GeSi$_7$C$_8$ (1 1 2) surface (space group P$\bar{4}$m2) by r²SCAN => specific surface energy 3.8 J/m^2
MgWMoN$_4$ (0001) surface (space group R3m) by r²SCAN (remark: may be polar) => specific surface energy 2.2 J/m^2
Ba$_4$PdP$_2$ (0 0 1) surface (space group I$\bar{4}$2d) by r2SCAN+rVV10 => specific surface energy 0.8 J/m^2
Mg$_3$TeSe$_2$ (2 2 $\bar{1}$) surface (space group Cc) by r2SCAN+rVV10 => specific surface energy 0.7 J/m^2
Sr$_4$Bi$_2$Te (1 0 0) surface (space group I$\bar{4}$2d), differently terminated by r2SCAN+rVV10 => specific surface energy 0.7 J/m^2
ZrPtSn (3 3 1) surface (space group F$\bar{4}$3m) by r²SCAN (remark: may be polar) => specific surface energy 1.9 J/m^2
AgZn$_2$InSe$_4$ (1 0 3) surface (space group I$\bar{4}$) by r2SCAN+rVV10 => specific surface energy 0.6 J/m^2
MoTc$_2$Si (1 0 0) surface (space group P4$_2$/mmc) by r²SCAN => specific surface energy 2.2 J/m^2
(B$_3$P$_4$H$_{16}$)(BF$_4$) (space group P2$_1$/m), (1 1 $\bar{1}$) slab by r2SCAN+rVV10 => specific surface energy 0.2 J/m^2
Na$_4$CaBi$_2$ (1 0 2) surface (space group I$\bar{4}$2d) by r2SCAN+rVV10 => specific surface energy 0.3 J/m^2
CoCrB$_2$O$_6$ (1 0 0) surface (space group C2/c) by r2SCAN+U => specific surface energy 0.9 J/m^2
CdZnAl4O8 (space group F-43m), (100) surface by r²SCAN => specific surface energy 1.5 J/m^2